A Sn dopant on a Sb site in CuMgSb in Pnma (substituted fraction x = 1/16) was studied in PET-OMat-S (machine-learned potential), where its substitutional energy equals 0.31 eV.
Within PBEsol, Nb substituting for Ta in TaRhNiZn in I-4m2 (1 in 8) is found to have a substitutional energy of 0.13 eV.
GaFe₆ (0001) in R3̄m (17.1 Å thin film) was studied in HSE06 (remark: doubtful), where its spin polarization near EF equals -42.99 %.
A sheet of InGaS2 in P63mc (1 layer) was studied in r²SCAN+D4, where its formation energy per atom equals -0.70 eV per atom.